Simulation summary

According to HSE06, monoclinic HgClI (P2_1/m) has a calculated band gap of 2.69 eV.
At the AM05 level, orthorhombic Si2CGe (Pmc2_1) (under biaxial strain of -0.5% in the (100) plane) shows a calculated band gap of 0.00 eV.
According to HSE06, monoclinic Sr2Si3O8 (C2/m) has a calculated band gap of 5.55 eV.
At the DD-PBE0 level, Al2TiO5 (Pnnm) (at 20 GPa) shows a calculated band gap of 6.80 eV.
At the optB88-vdW level, triclinic ordered K0.5Rb0.5SeO4F (P1) ((010) plane strained biaxially by -3%, remaining dimensions unchanged) shows a calculated band gap of 2.86 eV.
According to optB88-vdW, rhombohedral Zr2GaB (R-3m) ((11-20) plane strained biaxially by +1%, remaining dimensions unchanged) has a calculated band gap of 0.00 eV.
At the DD-RSH-CAM level, CO2 phase I (under an applied pressure of 4 GPa) shows a calculated band gap of 12.42 eV.
According to HSE06, La4SnPbO10 (P2/m) (+4.5% uniaxial strain along [010], other dimensions held) has a calculated band gap of 2.43 eV.
At the optB88-vdW level, tetragonal Pb4GeS5 (I4) shows a calculated band gap of 0.70 eV.
According to PBEsol, trigonal Fe3Co3Pd4 (P3m1) has a calculated band gap of 0.00 eV.
At the DD-RSH-CAM level, monoclinic ThSnS3 (P2_1/m) shows a calculated band gap of 1.62 eV.
According to HSE06, hexagonal MgV2B6 (P6/mmm) has a calculated band gap of 0.00 eV.